Task: estimate the r2SCAN result for the O(i) defect in VMoC [P3m1].
Answer: binding energy of one added O atom 1.60 eV, volume that one added O atom takes up 9.4 Å³ and change of the cell's net moment with one O atom added 0.00 μB

Task: estimate the r2SCAN result for the (100) face of CaNiGa4 [Cmcm] (no spin).
Answer: work function 4.01 eV

Task: estimate the r2SCAN+D4 result for the (0001) surface of Bi2Sb2S3 [R-3m].
Answer: surface energy 0.15 J/m2

Q: What does r2SCAN give for ordered W0.25Mo0.75 [Fm-3m]?
A: The volume is 15.7 Å³/atom.

Q: What does r2SCAN give for the (151) face of TiCoPt [Cmcm]?
A: The work function is 4.45 eV.

Q: What does B3LYP give for Lu7Bi8ScO32 [I222]?
A: The calculated band gap is 2.34 eV.

Task: estimate the PBEsol result for the (20-21) face of Hf3Cu4Si2 [P-62m].
Answer: work function 4.20 eV

Q: What does r2SCAN give for the (0001) surface of Li3Rh2Bi2 [R-3m]?
A: The work function is 2.49 eV.

Q: What does r2SCAN give for the (001) face of triclinic copper tungstate?
A: The adsorption energy of whole H2 in r2SCAN is -0.06 eV.

Q: What does PBEsol give for Zr5Sn3O [P6_3/mcm]?
A: The bulk modulus is 133 GPa.

Task: estimate the the study of adsorption in HSE06+D4 (starting from r2SCAN's structures) result for the (001) face of HfW2N [P4/nmm].
Answer: adsorption energy of H by HSE06+D4 0.373 eV

Q: What does HSE06, as a correction to r2SCAN+rVV10 give for the (0001) face of SbSiTe3 [R-3]?
A: The ionisation energy by HSE06 is 4.37 eV and the electron affinity by HSE06 is 3.66 eV.

Q: What does r2SCAN+rVV10 give for (H3O)2HfF6 [P-3m1]?
A: The magnetic moment is 0.00 μB/atom.

Task: estimate the r2SCAN result for ordered Ag2Te0.5Se2.5 [P1].
Answer: shear modulus 8 GPa and Young's modulus 20 GPa

Task: estimate the r2SCANh result for PbSn15S32 [R-3m].
Answer: magnetic moment 0.00 μB/atom

Task: estimate the r2SCAN result for the (101) surface of BaGaN [Cmcm].
Answer: work function 2.61 eV

Task: estimate the HSE06 result for CaAl2Sb2O7 [R-3c].
Answer: volume 15.1 Å³/atom

Task: estimate the the study of adsorption in HSE06+D4 (starting from r2SCAN's structures) result for the (20-1) face of ordered Ta0.5Nb0.5O2 [P2_1/c].
Answer: adsorption energy of CO by HSE06+D4 -0.86 eV

Q: What does r2SCAN give for Ba3SnO5 [I4/mcm]?
A: The volume is 18.5 Å³/atom.

Task: estimate the r2SCAN+rVV10 result for CaMg4Zn2 [P4_2/mnm].
Answer: bulk modulus 43 GPa

Task: estimate the r2SCAN result for the (01-12) face of ordered PrTe0.5S0.5 [R3m] (remark: on the Pr side of (01−12), next to Pr).
Answer: barrier to splitting adsorbed H2 in r2SCAN 0.11 eV, energy of H2's fragments side by side in r2SCAN -1.41 eV and transition-state energy for splitting H2 in r2SCAN -0.14 eV

Q: What does r2SCAN+D4 give for NbTeSe [P2_1/m]?
A: The formation energy is -0.74 eV/atom.

Task: estimate the r2SCAN+rVV10 result for HfZr2Se6 [P-3m1].
Answer: density 6.03 g/cm³, energy above competing phases 0 meV/atom and cohesive energy 5.43 eV/atom

Q: What does HSE06 give for ordered Ga0.875Al0.125As [F-43m]?
A: The calculated band gap with spin-orbit coupling is 1.29 eV, the density is 5.05 g/cm³ and the energy above competing phases is 1 meV/atom.

Q: What does r2SCAN give for Cu6AlGe [Pmm2]?
A: The density is 8.18 g/cm³, the energy above competing phases is 16 meV/atom, the cohesive energy is 3.94 eV/atom and the states at Fermi level is 0.28 per eV per atom.

Task: estimate the r2SCAN+rVV10 result for Ca3Al2P4 [C2/c].
Answer: calculated band gap 1.50 eV

Q: What does r2SCAN give for Ca3Pt2 [R-3]?
A: The magnetic moment is 0.00 μB/atom.

Task: estimate the G0W0@r2SCAN (with r2SCAN's spin-orbit coupling added) result for NaLaSe2 [R-3m].
Answer: calculated least direct gap by G0W0 with spin-orbit coupling 3.90 eV and calculated excess of the least direct gap over the band gap by G0W0 with spin-orbit coupling 0.63 eV

Q: What does r2SCANh give for Cu2SiTe2Se [Cmc2_1]?
A: The formation energy is -0.21 eV/atom.

Task: estimate the r2SCAN result for the (102) face of MgHgZn2Se4 [I-42m].
Answer: surface energy 0.37 J/m2

Q: What does r2SCAN give for the (311) face of CoIrBe2 [Fm-3m]?
A: The work function is 4.61 eV.

Q: What does the study of a defect (r2SCAN, along one configuration coordinate) give for the Ca(Y) defect in M'-yttrium tantalate [P2/c]?
A: The defect's Huang-Rhys factor is 22.9 and the room-temperature width of the acceptor's emission band is 0.752 eV.